1. tetragonal AgInS2(101)/tetragonal ZnSnP2(101) heterojunction, coincidence cell 2: r2SCAN+rVV10 with HSE06 band edges (remark: this method missed its lab check) barrier height for holes going from AgInS2 to ZnSnP2 -0.32 eV, barrier height for electrons going from ZnSnP2 to AgInS2 -0.58 eV
2. P63/mmc Be(10-11) on Ia-3 Lu2O3(110): r2SCAN+rVV10 shortest film–substrate distance 1.54 Å, interface dipole barrier 3.01 eV
3. orthorhombic perovskite YScO3(001)/monoclinic Gd3BiO3(100) heterojunction: r2SCAN+rVV10 with HSE06 band edges (remark: 4f levels left out) barrier height for holes going from YScO3 to Gd3BiO3 -4.32 eV, barrier height for electrons going from Gd3BiO3 to YScO3 1.36 eV
4. P63mc BeO(10-10) on Fm-3m TiN(100): r2SCAN+rVV10 (remark: this method missed its lab check) normal component of the film's electronic dielectric tensor 2.95
5. P212121 BaGeO3(001) on R-3m LaCuO2(11-20): r2SCAN+rVV10 work of separation 0.69 J/m², shortest film–substrate distance 2.56 Å, interface dipole barrier -0.53 eV
6. junction between β-Al0.5In0.5GaO3 and β-Ga2O3, (001) orientation, at the in-plane lattice constant of β-Ga2O3: a dielectric-dependent hybrid+SOC (remark: this method failed a lab check: barrier for holes) barrier height for holes going from β-Al0.5In0.5GaO3 to β-Ga2O3 0.166 eV
7. tetragonal HgCdTe2(100) [zincblende (110)]/tetragonal CdZnTe2(100) [zincblende (110)] interface, coincidence cell 3: r2SCAN+rVV10 work of separation 0.78 J/m², shortest cross-interface distance d_min 2.63 Å, interface dipole potential step -0.23 eV
8. hexagonal PrBr3(10-10)/tetragonal InGaAs2(100) [zincblende (110)] interface: r2SCAN+rVV10 work of separation 0.21 J/m², shortest film–substrate distance 2.81 Å, interface dipole barrier 0.00 eV
9. Amm2 La4O4Se3(110) on I-42d AgInTe2(110): r2SCAN+rVV10 with HSE06 band edges barrier height for holes going from La4O4Se3 to AgInTe2 -1.01 eV, barrier height for electrons going from AgInTe2 to La4O4Se3 0.42 eV
10. TaSi2 on ZnO(0001): r2SCAN with HSE06 band edges (remark: this method failed its lab check) Schottky barrier Φn -0.52 eV, Schottky barrier Φp 3.02 eV
11. film of NaCl-type PaAs(100) on tetragonal BaO2(001): r2SCAN+rVV10 with HSE06 band edges (remark: this method failed a lab check: a barrier's change between two metals on one substrate) Schottky barrier Φn 2.66 eV, Schottky barrier Φp 1.19 eV
12. amorphous ScTaO4 on GaN: r2SCAN with hybrid band edges (remark: a learned potential made the glass; this method failed a lab check: barrier for electrons) barrier height for electrons going from GaN to ScTaO4 1.578 eV
13. orthorhombic Ca2Ge(100)/orthorhombic Ag2SiO3(010) heterojunction: r2SCAN+rVV10 with HSE06 band edges barrier height for holes going from Ca2Ge to Ag2SiO3 1.60 eV, barrier height for electrons going from Ag2SiO3 to Ca2Ge 0.27 eV
14. Fm-3m ZrO2(110) on Pnma YAlO3(100): r2SCAN+rVV10 work of separation 2.28 J/m², shortest film–substrate distance 2.11 Å, interface dipole barrier -0.06 eV
15. cubic InAs(110)/tetragonal AlInAs2(100) [zincblende (110)] heterojunction: r2SCAN+rVV10 with dielectric-dependent hybrid r2SCAN band edges (remark: not checked against measurements) barrier height for holes going from InAs to AlInAs2 0.27 eV, barrier height for electrons going from AlInAs2 to InAs -1.03 eV
16. TiSi2(010) [Fddd]/rhombohedral YOF(0001) interface: r2SCAN+rVV10 shortest film–substrate distance 2.01 Å, interface dipole barrier 1.52 eV